First-principles data

Calculations on Na2LiFe3O6 in C2/m with MACE-MPA-0 (machine-learned potential) (remark: doubtful: the cell and its end members may not have kept one structure) yield an energy relative to the composition-weighted average of NaFeO2 and LiFeO2 in their R-3m forms of 17.14 meV per atom.